DFT results

Formula & Space group & Theory & Result \\
\hline
Sb2Y6Zn & P-62m, No. 189 & r²SCAN+rVV10 & shear modulus 38.0 GPa; Young's modulus 95.0 GPa; Poisson ratio 0.25; density 5.62 g/cm³; hydrostatic bulk modulus 62.7 GPa; universal anisotropy index 0.26 \\
Cl4CoF2K2 & C2/m, No. 12 & r²SCAN+U & nearest neighbours (Co–F) 1.79 Å; nearest neighbours (Co–Cl) 2.25 Å; nearest neighbours (K–F) 2.73 Å \\